DFT (PBEsol) predicts that Cu2ZrSb2 in P-3m1 has a heat of formation of -0.2 eV/atom.
DFT (PBEsol) predicts that RbTe2Se6 in R-3m has a heat of formation of 0.0 eV/atom.
WC gives Hf2ZrPb3O9 in Amm2 (remark: doubtful: it includes the strain energy of another functional's geometry) a heat of formation of -2.5 eV/atom.
MACE-MPA-0 (machine-learned potential) predicts that Cu2LiNaS2 in Immm has a heat of formation of -0.7 eV/atom.
PBE+D3(BJ) gives bismuth monoiodide in P63/mmc a heat of formation of 0.3 eV/atom. Experimentally, BiI (C2/m) has a formation enthalpy of -13.33 kcal/mol (298 K).
SevenNet-l3i5 (machine-learned potential) gives NbTaS5 in Amm2 (remark: doubtful: it relaxed to a cell whose proportions differ from the given one's by over 8%) a heat of formation of -0.6 eV/atom.
SevenNet-l3i5+D3(BJ) (machine-learned potential) gives SnTiSr2O6 in P4/mmm a heat of formation of -2.8 eV/atom.
DFT (PBE) predicts that ZrSnPb2O6 in P4/mmm (remark: doubtful: it includes the strain energy of another functional's geometry) has a heat of formation of -1.8 eV/atom.